First-principles data

## (100) Al2Ga3InP6 surface (#5), 17.6 Å thick layer
PBEsol+D3(BJ) results
electron affinity: 4.3 eV

## (001) CdHg2O6Se surface (#2), 13.9 Å thick layer
r2SCAN results
electron affinity: 5.9 eV

## (110) Bi2MgSn surface (#122), 9.5 Å thick layer
HSE06 results
electron affinity: 4.0 eV

## antimony tritelluride (Sb2Te3), two-dimensional (2D) nanosheet
PBEsol results
electron affinity: 4.3 eV

## (010) CdCu2GeS3Se surface (#8), 7.8 Å thick layer
LDA results
electron affinity: 4.5 eV

## caesium selenide (Cs2Se), film, in (010) orientation,, thickness: approx. 10 Å
HSEsol results
electron affinity: 0.8 eV

## (11-20) N2STh2 surface (#164), 12.0 Å thick layer
HSE06 results
electron affinity: 1.8 eV

## Bi2Sb2Se3Te3, two-dimensional (2D) nanosheet
HSE06@PBE results
electron affinity: 4.7 eV